Simulation summary

2D SnS (monolayer, SnS prototype), at +2% strain along the zigzag axis with the other axis held, uniform polarization reversal at fixed lattice by HSE06 on r²SCAN+rVV10 geometries (remark: not checked against measurements; not at this method's own saddle) => switching barrier 85.48 meV per 4-atom cell
gaseous Zr(MeCp)2(OMe), name: methoxobis(methylcyclopentadienyl)zirconium by ωB97X-D3(BJ) => shortest Zr-C distance (center to ligand) 2.465 Å, longest Zr-C distance (center to ligand) 2.552 Å, Zr-O distance 1.958 Å, MeCp-Zr-MeCp angle 133 degrees, smallest MeCp-Zr-O angle 111 degrees, largest MeCp-Zr-O angle 116 degrees
bare (101)-oriented anatase TiO$_2$ substrate, ordered monolayer of the thiol C11H24S (R-SH → RS* + H*, R = undecyl, H* on a surface anion), 5.17 molecules per nm², 2 per cell by BEEF-vdW on rev-vdW-DF2 geometries (remark: this kind of calculation missed its lab check; such changes were mostly too negative; protons moved, so the layer isn't quite the equation's product) => change in work function on coating (the step in the vacuum level, with no band bending) -1.36 eV
nickel monosilicide (NiSi) (space group Pnma), diffusion of interstitial In, axes b < a < c by optB86b-vdW on r²SCAN geometries (remark: not checked against measurements) => migration barrier (along [010]) 1.74 eV, migration barrier (in all three dimensions) 2.26 eV, solution energy at the highest saddle (against bulk In) 5.52 eV
hydroxylated monoclinic HfO2(-111), with 2.3 terminal OH and 2.3 bridging OH per nm², band of the S-C stretch of CH2 bonded to C and S (mixed with the rock of CH3 bonded to C; skeletal bend at Hf bonded to six O and S; one mode per cell) at the reacting site after the step OH* + EtSH → SEt* + H2O, 1.3 nm² cell by rev-vdW-DF2 (remark: not checked against measurements; the product may have lower forms) => infrared intensity (per cell, field normal to the surface) 0.0 km/mol
the gas-phase dissociative electron attachment e⁻ + Te(SiMe3)F → TeF + SiMe3⁻ by PBE0-D3(BJ)//ωB97X-D3(BJ) (remark: not checked against measurements) => thermochemical threshold energy at 0 K 2.10 eV
dehydrated a-SiO$_2$ surface carrying free OH groups (1.4 per nm²) alongside strained, exposed Si atoms, surface O atom (bonded to Si, and to Mo of the adsorbate; 0.2 Å below the adsorbate-free surface's top heavy atom) beside reacted MoOCl4 (inserted into a surface Si-O bond), coverage 0.69 per nm² by HSE06 ΔSCF on r²SCAN+rVV10 geometries (remark: its lab check passed, but had no case like this; one small patch, and a learned potential made the glass; the surface is metastable, as it has a lower form; other products may be lower) => core-level O 1s binding energy (from the vacuum level of the adsorbate-free surface, calibrated to one measured line) 537.56 eV, core-level O 1s binding-energy shift (relative to the substrate's own line) -0.60 eV
reaction Ru(C6H6)(tmm)* → Ru(CH2C(CH)CH2)(C6H6)* + H* on Ru(0001) precovered with 12.6 O per nm², 1.59 nm² cell, tmm: trimethylenemethane by harmonic transition-state theory on r²SCAN+rVV10//rev-vdW-DF2 (remark: the same calculation in rev-vdW-DF2 missed its lab check on clean surfaces' barriers; the barrier may be too low, as DFT didn't follow the whole path; any barrier to entering the layer is left out) => log10 of the reaction probability per collision from the gas (300 °C, if the layer doesn't block it) -0.4
N_O in amorphous In-Zn oxide (In:Zn = 1:5), at an O site originally bonded to Zn at 1.98 Å, Zn at 2.01 Å, In at 2.16 Å, In at 2.23 Å by HSE06 (relaxed in HSE06) (remark: a learned potential made the glass; not checked against measurements, and a related check on crystals missed; the RPA puts such levels lower in energy; one site in one model) => transition level below conduction band (+1/-1) 0.73 eV
Cl transfer from adsorbed SiBrCl$_2$ to the Si/Ti-terminated C54-TiSi$_2$(131) surface (unit cell with a < b < c) to give SiBrCl* and Cl* by rev-vdW-DF2 (remark: this method missed its lab check) => activation barrier from the adsorbed reactant 0.17 eV
Si-H bond oxidation by H$_2$O$_2$ in water (SiGe cluster model SiH(GeH$_3$)$_2$-H), 3 further explicit waters, etchant at 1 mol/L, an alternative to the lowest path found, one-step oxidation by ωB97M-V/C-PCM//B3LYP-D4 (remark: this method missed its lab check; a closed shell was kept, though an open one is lower; probably too high, as this functional overestimates saddles with a long O-O bond) => Gibbs energy barrier at 25 °C (largest rise from the reactants or any minimum reached first) 193.2 kJ/mol
a-In-Ga-O (cation ratio In:Ga = 1:1), O atom (bonded to 4 In at 2.18 to 2.35 Å), defect-free, quenched sample 1 by LAK on r²SCAN geometries (remark: such values missed their lab check; a learned potential made the glass) => quadrupole coupling C_Q of ¹⁷O 1.58 MHz
the aqueous oxidation of the Ge-H bond of GeH(GeH3)2-H (a cluster model of germanium) by H2O2 with H3O⁺, 3 further explicit waters, etchant at 1 mol/L, its parts already together, one-step oxidation by r²SCAN-D4/SMD//B3LYP-D4 (remark: this method missed its lab check; the change with temperature is unreliable; ωB97M-V's barriers for Ge and SiGe are far above those from measured etch rates) => log10 of the Eyring rate per bond in s⁻¹ (80 °C, 1 mol/L of preassociated etchant) 1.0
W native oxide, modeled as a-WO$_3$ with 4.1 OH/nm², reaction RuCpEt(CO)2 → Ru(C5H5)(CO)2* + Et* (RuCpEt(CO)2 = dicarbonyl(cyclopentadienyl)(ethyl)ruthenium), 1.46 nm² cell by ωB97M-V//r²SCAN+rVV10 (remark: not checked against measurements; one patch of a glass that a learned potential made) => reaction energy (from the separated reactants to the adsorbed products) -0.21 eV
CH$_2$N on Al/Sc-terminated Al$_3$Sc(111) by optB88-vdW//rev-vdW-DF2 (remark: the same calculation in rev-vdW-DF2 missed its lab check) => formation energy (against CH4(g), NH3(g) and H2(g)) 0.66 eV
clean tungsten (110) surface, reaction MoO2(acac)2 → C10H13MoO6* + H* (by C-H scission; MoO2(acac)2 = bis(acetylacetonato)dioxomolybdenum) at a full inhibitor layer of aniline (bound by aniline → C6H6N* + ½ H2; 2.0 per nm²), 1.48 nm² cell by r²SCAN+rVV10 => reacting C-H distance at the transition state 1.73 Å, reacting H-W distance at the transition state 2.11 Å, reacting C-W distance at the transition state 3.58 Å
clean Si-Co-Si trilayer-terminated CoSi$_2$(111), N atom (bonded to 2 C and Sn, and to Si of the surface; N-C 1.48 to 1.49 Å, N-Sn 2.33 Å, N-surface Si 1.94 Å) of intact adsorbed Sn(NMe2)4, coverage 0.91 per nm² by r²SCAN on r²SCAN+rVV10 geometries (remark: partly dissociated, with a bond stretched by over 18%; at best metastable, as a reacted form is lower) => Bader charge of N (ground state) -1.41 e, Bader charge of N (with the core hole, counting its charge) -1.28 e, adsorbate's gain of Bader electrons with the core hole (which overstates the charge transfer) 0.56
isolated Ti⁰–Pb⁰ atom pair, lowest electronic state found, relative to the separate atoms by scalar-relativistic Hartree-Fock (remark: not checked against measurements) => interaction energy (0.3 Å apart) 10118.3 eV, interaction energy (0.35 Å apart) 6779.3 eV, interaction energy (0.4 Å apart) 4648.3 eV, interaction energy (0.45 Å apart) 3289.9 eV, interaction energy (0.5 Å apart) 2400.6 eV, interaction energy (0.6 Å apart) 1346.3 eV
rutile TiO2 with 3 Sn for Ti in 8 formula units, one quasi-random cell, stress-free, space group Imm2, the ideal rutile cell's axes a ≤ b by PBEsol on r²SCAN+rVV10 geometries (remark: not checked against measurements; functionals give different space groups) => mean Born effective charge of Ti along a 5.74 e, mean Born effective charge of Ti along b 5.74 e, mean Born effective charge of Ti along c 7.05 e, mean Born effective charge of Sn along a 4.53 e, mean Born effective charge of Sn along b 4.53 e, mean Born effective charge of Sn along c 4.98 e
InGaZnO$_4$ in the amorphous phase, O atom (bonded to 2 In and 2 Ga; 2.41 Å from the defect) at interstitial H (charge -1; as a hydroxyl; nearest metals Zn at 2.3 Å, Ga at 2.3 Å, In at 2.6 Å, Ga at 2.7 Å and Ga at 3.2 Å) by LAK on r²SCAN geometries (remark: such values missed their lab check; a learned potential made the glass; it may ionize in a larger cell; metals trap two of the electrons, and in HSE06 such forms are almost never as stable as charge +1; includes a lasting rearrangement of the glass) => quadrupole coupling C_Q of ¹⁷O -2.44 MHz
4H-carborundum, Cl-vacancy pair ($\mathrm{Cl_{C}}$–$\mathrm{V_{C}}$), on the hexagonal site of C and the hexagonal site of C, net spin 1 μB at charge +2 and 0 μB at charge +1, in a metastable form at charge +2 by HISS (remark: this method missed its lab check) => transition level above valence band (+2/+1) 1.60 eV, transition level below conduction band (+2/+1) 2.08 eV
gas-phase dissociative electron attachment e⁻ + AlHEt2 → AlEt2 + H⁻ by PBE0-D3(BJ)//ωB97X-D3(BJ) (remark: not checked against measurements) => thermochemical threshold energy at 0 K 2.80 eV
rhombohedral-stacked WSe$_2$ bilayer in the AbA BcB configuration, sites lettered from the bottom, anions in capitals, doped by two symmetric gates, carriers at 300 K, atoms held fixed by DFT-LDA (remark: not checked against measurements; rough if the carriers fill a light pocket) => Fermi level minus the valence band maximum with 3×10¹³ holes per cm² -53 meV, Fermi level minus the valence band maximum with 1×10¹³ holes per cm² -1 meV, Fermi level minus the valence band maximum with 0.3×10¹³ holes per cm² 38 meV, Fermi level minus the conduction band minimum with 0.3×10¹³ electrons per cm² -66 meV, Fermi level minus the conduction band minimum with 1×10¹³ electrons per cm² -32 meV, Fermi level minus the conduction band minimum with 3×10¹³ electrons per cm² 4 meV
Cu2O(100) with 5.6 bridging OH per nm² (a model of copper's native oxide), reaction MoOF4 → MoOF3* + F*, 1.43 nm² cell by rev-vdW-DF2//r²SCAN+rVV10 (remark: r2SCAN+rVV10 missed its lab check on barriers; a lower path may exist; an electron probably moves on adsorption) => activation barrier (from the adsorbed state) 1.12 eV
an isolated pair of neutral Rh and Ir atoms, lowest electronic state found, classical scattering by the repulsive part of the potential, by centre-of-mass energy by scalar-relativistic PBE0 (remark: not checked against measurements) => momentum-transfer cross section (at 100 eV) 4.90 Å², momentum-transfer cross section (at 300 eV) 3.34 Å², momentum-transfer cross section (at 1000 eV) 2.01 Å², momentum-transfer cross section (at 3000 eV) 1.14 Å²
Me-amd* + CH$_3$CH$_2$OH* → HMe-amd* + CH$_3$CH$_2$O* on the Cu(111) surface, HMe-amd: N,N'-dimethylacetamidine, Me-amd: N,N'-dimethylacetamidinate by harmonic transition-state theory on RPBE//rev-vdW-DF2 => log10 of the forward rate constant in s⁻¹ (200 °C, per site at unit coverages) 8.3, log10 of the forward rate constant in s⁻¹ (300 °C, per site at unit coverages) 8.7, log10 of the forward rate constant in s⁻¹ (400 °C, per site at unit coverages) 9.1, log10 of the backward rate constant in s⁻¹ (300 °C, per site at unit coverages) 8.9
TaRuTe4 (space group Pmn21), r2SCAN structure, axes a < b < c by LAK + Boltzmann transport with a constant relaxation time (remark: the same calculation in r2SCAN missed its lab check on Hall coefficients for a constant mean free path; without dispersion, so weakly bound layers or chains may lie too far apart; a component's sign depends on the scattering that is assumed; so anisotropic that a polycrystal's value can lie far from the mean) => ordinary weak-field Hall coefficient at 295 K (negative if electron-like) (field along a) 70.1 ×10⁻¹⁰ m³/C, ordinary weak-field Hall coefficient at 295 K (negative if electron-like) (field along b) 13.4 ×10⁻¹⁰ m³/C, ordinary weak-field Hall coefficient at 295 K (negative if electron-like) (field along c) -3.21 ×10⁻¹⁰ m³/C, ordinary weak-field Hall coefficient at 295 K (negative if electron-like) (averaged over directions) 26.8 ×10⁻¹⁰ m³/C
MoF$_4$ on B/Mo(110) at an B precoverage of 23.2 atoms/nm², 1.12 nm² cell by rev-vdW-DF2 (remark: this method missed its lab check on clean surfaces; an adsorbed state may be short-lived; a ligand has nearly left the adsorbed molecule) => adsorption energy (negative if bound) -3.31 eV, change in adsorption energy from the clean surface (positive if weaker) 1.03 eV
an isolated pair of neutral Se and In atoms, lowest electronic state found, classical scattering by the repulsive part of the potential, by centre-of-mass energy by scalar-relativistic LDA (remark: not checked against measurements) => momentum-transfer cross section (at 100 eV) 4.61 Å², momentum-transfer cross section (at 300 eV) 2.98 Å², momentum-transfer cross section (at 1000 eV) 1.68 Å², momentum-transfer cross section (at 3000 eV) 0.879 Å²
a-Al$_2$O$_3$ slab with 7.2 surface OH per nm², reaction O-[C3H9Si]* + AlMe3 → O-AlMe2* + [C3H9Si]Me (AlMe3 = trimethylaluminium) at a full inhibitor layer of (dimethylamino)trimethylsilane (bound by SiMe3(NMe2) + H* → SiC3H9* + C2H7N; 2.7 per nm²), 1.11 nm² cell, gas at 10 Pa by transition-state theory on r²SCAN+rVV10 (remark: not checked against measurements; one patch of a glass that a learned potential made; the slab has a lower form; with estimated vibrations) => log10 of the net rate per site in s⁻¹, ignoring competing reactions (150 °C) -9.0, log10 of the net rate per site in s⁻¹, ignoring competing reactions (250 °C) -7.7, log10 of the net rate per site in s⁻¹, ignoring competing reactions (350 °C) -6.8
gaseous W(iPr)Cl5, name: pentachloro(isopropyl)tungsten by binary-encounter-Bethe (BEB) theory on Hartree-Fock orbitals with an ωB97M-V threshold (remark: not checked against measurements; Hartree-Fock's electronic state may differ from DFT's) => electron-impact ionization rate coefficient (Maxwellian electrons, kT = 2 eV) 4e-16 m³/s, electron-impact ionization rate coefficient (Maxwellian electrons, kT = 3 eV) 3.9e-15 m³/s, electron-impact ionization rate coefficient (Maxwellian electrons, kT = 5 eV) 3e-14 m³/s, electron-impact ionization rate coefficient (Maxwellian electrons, kT = 10 eV) 1.7e-13 m³/s
N on O's site with added F near the interface of amorphous SiO2 on amorphous InGaZnO4 (model 2), 3.5 Å into the amorphous InGaZnO4 from interface 1 by HSE06 hybrid DFT (remark: one site in one model) => net spin moment (charge state +3) 1 μB, largest Hirshfeld spin of one atom, on N (charge state +3) 0.51 μB